First-principles data

When In2Se3 (I41/amd) is calculated with r2SCAN+rVV10, the In 5s electron count per atom (filled states) is 1.0, the normalized first moment of the occupied In 5s projected density of states about the VBM is -5.67 eV, the In 5p electron count per atom (filled states) is 1.6, the Se 4p electron count per atom (filled states) is 4.5 and the normalized first moment of the occupied Se 4p projected density of states about the VBM is -2.05 eV. When VHfSi (P4/nmm) is calculated with r2SCAN meta-GGA, the Hf 5d electron count per atom (filled states) is 3.2, the normalized first moment of the occupied Hf 5d projected density of states about E_F is -2.16 eV, the V 3d electron count per atom (filled states) is 4.0, the normalized first moment of the occupied V 3d projected density of states about E_F is -1.64 eV, the Si 3p electron count per atom (filled states) is 3.1 and the normalized first moment of the occupied Si 3p projected density of states about E_F is -3.19 eV. When TiNdLiO4 (P4/nmm) is calculated with r2SCAN meta-GGA, the Nd 5d electron count per atom (filled states) is 1.2, the normalized first moment of the occupied Nd 5d projected density of states about the VBM is -2.14 eV, the Ti 3d electron count per atom (filled states) is 2.0, the normalized first moment of the occupied Ti 3d projected density of states about the VBM is -3.34 eV, the O 2p electron count per atom (filled states) is 4.9 and the normalized first moment of the occupied O 2p projected density of states about the VBM is -2.10 eV. When Zn3Au (Pm-3n) is calculated with r2SCAN meta-GGA, the Au 5d electron count per atom (filled states) is 9.7, the normalized first moment of the occupied Au 5d projected density of states about E_F is -5.52 eV, the Zn 3d electron count per atom (filled states) is 10 and the normalized first moment of the occupied Zn 3d projected density of states about E_F is -7.88 eV. We ran r2SCAN meta-GGA on Y5As2O10Cl (C2/m) and found that its Y 4d electron count per atom (filled states) is 1.2, its normalized first moment of the occupied Y 4d projected density of states about the VBM is -3.10 eV, its As 4s electron count per atom (filled states) is 1.3, its normalized first moment of the occupied As 4s projected density of states about the VBM is -6.90 eV, its As 4p electron count per atom (filled states) is 1.7 and its normalized first moment of the occupied As 4p projected density of states about the VBM is -4.14 eV. When Cu2Ni4La3 (C2/m) is calculated with r2SCAN meta-GGA, the La 5d electron count per atom (filled states) is 2.4, the normalized first moment of the occupied La 5d projected density of states about E_F is -2.29 eV, the La 4f electron count per atom (filled states) is 0.2, the normalized first moment of the occupied La 4f projected density of states about E_F is -1.79 eV, the Ni 3d electron count per atom (filled states) is 8.9 and the normalized first moment of the occupied Ni 3d projected density of states about E_F is -1.82 eV. When TiCoRhZn (F-43m) is calculated with r2SCAN meta-GGA, the Ti 3d electron count per atom (filled states) is 2.9, the normalized first moment of the occupied Ti 3d projected density of states about E_F is -2.41 eV, the Co 3d electron count per atom (filled states) is 8.0, the normalized first moment of the occupied Co 3d projected density of states about E_F is -1.75 eV, the Rh 4d electron count per atom (filled states) is 8.5 and the normalized first moment of the occupied Rh 4d projected density of states about E_F is -3.10 eV. When Pu2CdCuO8 (Cmmm) is calculated with r2SCAN+U, the Cu 3d electron count per atom (filled states) is 9.2, the normalized first moment of the occupied Cu 3d projected density of states about the VBM is -1.97 eV, the Cd 4d electron count per atom (filled states) is 9.9, the normalized first moment of the occupied Cd 4d projected density of states about the VBM is -6.75 eV, the Pu 6d electron count per atom (filled states) is 1.5 and the normalized first moment of the occupied Pu 6d projected density of states about the VBM is -3.75 eV. When Mg2In2Bi3 (P-1) is calculated with r2SCAN+rVV10, the In 5s electron count per atom (filled states) is 1.4, the normalized first moment of the occupied In 5s projected density of states about E_F is -4.92 eV, the In 5p electron count per atom (filled states) is 1.8, the Bi 6s electron count per atom (filled states) is 1.8, the normalized first moment of the occupied Bi 6s projected density of states about E_F is -10.98 eV and the Bi 6p electron count per atom (filled states) is 3.8. When SnIn3 (C2/m) is calculated with r2SCAN meta-GGA, the In 5s electron count per atom (filled states) is 1.3, the normalized first moment of the occupied In 5s projected density of states about E_F is -4.48 eV, the In 5p electron count per atom (filled states) is 1.7, the normalized first moment of the occupied In 5p projected density of states about E_F is -3.77 eV, the Sn 5s electron count per atom (filled states) is 1.6 and the normalized first moment of the occupied Sn 5s projected density of states about E_F is -6.44 eV. We ran r2SCAN meta-GGA on Sc8C3OS4 (R-3m) and found that its S 3p electron count per atom (filled states) is 4.8 and its normalized first moment of the occupied S 3p projected density of states about E_F is -4.90 eV. When GaAuLa4 (P21/m) is calculated with r2SCAN meta-GGA, the Ga 4s electron count per atom (filled states) is 1.2, the normalized first moment of the occupied Ga 4s projected density of states about E_F is -5.82 eV, the Ga 4p electron count per atom (filled states) is 2.1 and the normalized first moment of the occupied Ga 4p projected density of states about E_F is -1.31 eV. When RbC4O2N2H3S (C2/m) is calculated with r2SCAN meta-GGA, the N 2p electron count per atom (filled states) is 3.7, the normalized first moment of the occupied N 2p projected density of states about the VBM is -6.77 eV, the H 1s electron count per atom (filled states) is 0.6, the normalized first moment of the occupied H 1s projected density of states about the VBM is -7.62 eV, the S 3p electron count per atom (filled states) is 4.5 and the normalized first moment of the occupied S 3p projected density of states about the VBM is -1.59 eV. We ran r2SCAN meta-GGA on GaZn2Hf2 (Cmmm) and found that its Hf 5d electron count per atom (filled states) is 3.5, its normalized first moment of the occupied Hf 5d projected density of states about E_F is -1.99 eV, its Zn 3d electron count per atom (filled states) is 9.9, its normalized first moment of the occupied Zn 3d projected density of states about E_F is -7.44 eV, its Ga 4s electron count per atom (filled states) is 1.2 and its normalized first moment of the occupied Ga 4s projected density of states about E_F is -6.86 eV. We ran r2SCAN meta-GGA on Sn3Pt4NiSr2 (P-4m2) and found that its Ni 3d electron count per atom (filled states) is 8.8, its normalized first moment of the occupied Ni 3d projected density of states about E_F is -1.62 eV, its Pt 5d electron count per atom (filled states) is 9.2, its normalized first moment of the occupied Pt 5d projected density of states about E_F is -3.37 eV, its Sn 5s electron count per atom (filled states) is 1.5 and its normalized first moment of the occupied Sn 5s projected density of states about E_F is -7.89 eV. We ran r2SCAN+rVV10 on Na3USn2Se6 (C2/m) and found that its Se 4p electron count per atom (filled states) is 4.6 and its normalized first moment of the occupied Se 4p projected density of states about the VBM is -2.49 eV. We ran r2SCAN meta-GGA on Nb14PtSn (Cmmm) and found that its Sn 5p electron count per atom (filled states) is 2.9 and its normalized first moment of the occupied Sn 5p projected density of states about E_F is -3.33 eV. When CsK2MnCl5 (I4/mcm) is calculated with r2SCAN+U+rVV10, the Cl 3p electron count per atom (filled states) is 5.7 and the normalized first moment of the occupied Cl 3p projected density of states about the VBM is -1.60 eV. When KTP-type KCrPO4F is calculated with r2SCAN+U, the O 2p electron count per atom (filled states) is 5.1, the normalized first moment of the occupied O 2p projected density of states about the VBM is -3.46 eV, the F 2p electron count per atom (filled states) is 5.6 and the normalized first moment of the occupied F 2p projected density of states about the VBM is -5.19 eV. We ran r2SCAN+rVV10 on La4SBr5 (C2/m) and found that its Br 4p electron count per atom (filled states) is 5.3 and its normalized first moment of the occupied Br 4p projected density of states about E_F is -5.46 eV. We ran r2SCAN meta-GGA on As3P (Pmm2) and found that its As 4s electron count per atom (filled states) is 1.8, its normalized first moment of the occupied As 4s projected density of states about E_F is -11.17 eV, its As 4p electron count per atom (filled states) is 3.2, its normalized first moment of the occupied As 4p projected density of states about E_F is -4.31 eV, its P 3p electron count per atom (filled states) is 3.3 and its normalized first moment of the occupied P 3p projected density of states about E_F is -4.13 eV. When FeCl2F (Pnna) is calculated with r2SCAN+U, the Fe 3d electron count per atom (filled states) is 5.7, the normalized first moment of the occupied Fe 3d projected density of states about the VBM is -6.16 eV, the Cl 3p electron count per atom (filled states) is 5.5, the normalized first moment of the occupied Cl 3p projected density of states about the VBM is -1.87 eV, the F 2p electron count per atom (filled states) is 5.7 and the normalized first moment of the occupied F 2p projected density of states about the VBM is -3.89 eV. When Y3SiSe2 (Immm) is calculated with r2SCAN meta-GGA, the Y 4d electron count per atom (filled states) is 2.0, the Si 3p electron count per atom (filled states) is 3.3, the normalized first moment of the occupied Si 3p projected density of states about E_F is -2.02 eV, the Se 4p electron count per atom (filled states) is 4.7 and the normalized first moment of the occupied Se 4p projected density of states about E_F is -4.74 eV. We ran r2SCAN meta-GGA on Ru3Rh13 (Amm2) and found that its Ru 4d electron count per atom (filled states) is 7.1, its normalized first moment of the occupied Ru 4d projected density of states about E_F is -3.10 eV, its Rh 4d electron count per atom (filled states) is 8.1 and its normalized first moment of the occupied Rh 4d projected density of states about E_F is -3.19 eV. We ran r2SCAN meta-GGA on ZnMoHf2 (P4/mmm) and found that its Hf 5d electron count per atom (filled states) is 3.2, its normalized first moment of the occupied Hf 5d projected density of states about E_F is -1.78 eV, its Mo 4d electron count per atom (filled states) is 5.5, its normalized first moment of the occupied Mo 4d projected density of states about E_F is -1.60 eV, its Zn 3d electron count per atom (filled states) is 9.9 and its normalized first moment of the occupied Zn 3d projected density of states about E_F is -7.18 eV. We ran r2SCAN meta-GGA on Mg4Pd2InAl (P-6m2) and found that its Pd 4d electron count per atom (filled states) is 9.5, its normalized first moment of the occupied Pd 4d projected density of states about E_F is -3.50 eV, its In 5s electron count per atom (filled states) is 1.4, its normalized first moment of the occupied In 5s projected density of states about E_F is -5.83 eV, its In 5p electron count per atom (filled states) is 3.0 and its normalized first moment of the occupied In 5p projected density of states about E_F is -2.62 eV. We ran r2SCAN meta-GGA on Al4Pt3TiY2 (P-4m2) and found that its Y 4d electron count per atom (filled states) is 2.0, its normalized first moment of the occupied Y 4d projected density of states about E_F is -2.35 eV, its Ti 3d electron count per atom (filled states) is 2.9, its normalized first moment of the occupied Ti 3d projected density of states about E_F is -1.39 eV, its Pt 5d electron count per atom (filled states) is 9.0 and its normalized first moment of the occupied Pt 5d projected density of states about E_F is -3.98 eV. When VRb2O2F3 (Pnma) is calculated with r2SCAN meta-GGA, the F 2p electron count per atom (filled states) is 5.7 and the normalized first moment of the occupied F 2p projected density of states about the VBM is -2.93 eV. When PtNi5Ti2 (Pbam) is calculated with r2SCAN meta-GGA, the Ti 3d electron count per atom (filled states) is 2.9, the normalized first moment of the occupied Ti 3d projected density of states about E_F is -3.42 eV, the Ni 3d electron count per atom (filled states) is 8.8, the normalized first moment of the occupied Ni 3d projected density of states about E_F is -2.64 eV, the Pt 5d electron count per atom (filled states) is 8.9 and the normalized first moment of the occupied Pt 5d projected density of states about E_F is -4.93 eV. We ran r2SCAN meta-GGA on GaSm4SbS9 (Aea2) and found that its Sb 5p electron count per atom (filled states) is 2.4, its S 3p electron count per atom (filled states) is 4.7 and its normalized first moment of the occupied S 3p projected density of states about the VBM is -1.91 eV. We ran r2SCAN+rVV10 on Fr3Cd2Cl7 (I4/mmm) and found that its Cd 4d electron count per atom (filled states) is 10, its normalized first moment of the occupied Cd 4d projected density of states about the VBM is -6.57 eV, its Cl 3p electron count per atom (filled states) is 5.7 and its normalized first moment of the occupied Cl 3p projected density of states about the VBM is -1.05 eV. When AlZn2Y2 (Cmmm) is calculated with r2SCAN meta-GGA, the Y 4d electron count per atom (filled states) is 2.4, the normalized first moment of the occupied Y 4d projected density of states about E_F is -1.83 eV, the Zn 3d electron count per atom (filled states) is 9.9, the normalized first moment of the occupied Zn 3d projected density of states about E_F is -7.35 eV, the Al 3p electron count per atom (filled states) is 2.6 and the normalized first moment of the occupied Al 3p projected density of states about E_F is -1.97 eV.